Computed values

| Compound | Symmetry | Method | Result |
|---|---|---|---|
| RbCaNpBr₆ | P-31c | DFT-HSE06 | computed least direct gap 3.83 eV |
| C12H14CdCl2N2 | P21/c | DFT-HSE06 | computed least direct gap 5.00 eV; computed band gap with spin-orbit coupling 4.73 eV |
| orthorhombic SrCeO₃ | - | DFT-r2SCAN | computed least direct gap 2.58 eV |
| Y₂H₂TeSe | P-3m1 | DFT-HSE06 | computed least direct gap 2.43 eV; computed band gap with spin-orbit coupling 2.14 eV; computed least direct gap with spin-orbit coupling 2.14 eV |
| KV₂O₄(IO₃)₃ | Ima2 | DFT-HSE06 | computed least direct gap 2.82 eV; computed band gap with spin-orbit coupling 2.80 eV; computed least direct gap with spin-orbit coupling 2.81 eV |
| NaTl₂Cu₂F₆ | C2/m | DFT-HSE06 | computed least direct gap 0.51 eV |
| Ca₄SiI₄ | C2/m | r2SCAN+rVV10 | computed least direct gap 0.86 eV; computed band gap with spin-orbit coupling 0.77 eV |
| RbK₃In₂Br₆ | C2/m | DFT-HSE06 | computed least direct gap 3.81 eV; computed band gap with spin-orbit coupling 3.77 eV |